Computed values

## melt-quenched amorphous Ge₂₄Se₅₄Te₂₂
r²SCAN+rVV10 results
remark: a learned potential made the glass
relative permittivity ε_r (static): 12.8

## melt-quenched amorphous Si₀.₅₄Al₀.₂₄Y₀.₂₂O₁.₆₄N₀.₀₈₆
r²SCAN+rVV10 results
remark: a learned potential made the glass
⟨Z*⟩ of Al: 2.74 e
⟨Z*⟩ of N: -2.11 e
⟨Z*⟩ of O: -1.82 e
⟨Z*⟩ of Si: 3.18 e
⟨Z*⟩ of Y: 3.59 e

## melt-quenched amorphous 25.8Al₂O₃–34MgO–22.6HfO₂–17.6SiO₂ (mol%)
r²SCAN+rVV10 results
remark: a learned potential made the glass
harmonic specific heat at 500 K: 0.684 J/g·K
harmonic specific heat at 600 K: 0.716 J/g·K

## melt-quenched amorphous Al₀.₅₄Ca₀.₃Si₀.₁₆O₀.₇₄₅N₀.₄₅₇
r²SCAN+rVV10 results
remark: a learned potential made the glass
Cahill-Pohl minimum thermal conductivity at room temperature: 1.3 W m-1 K-1
κ_min (Cahill-Pohl, high-T limit): 1.6 W m-1 K-1
longitudinal wave velocity: 7.49 km/s
S-wave velocity: 4.08 km/s